Calculated properties

| Crystal | Space group | System | Theory | Lanthanum Bader net charge at a total defect charge of 0 [e] |
|---|---|---|---|---|
| Ga7AlAs8 | F-43m | La on Ga's site, an ordered alloy, on the 4a site with 4 As neighbours at a mean 2.46 Å | r2SCAN meta-GGA | 1.58 |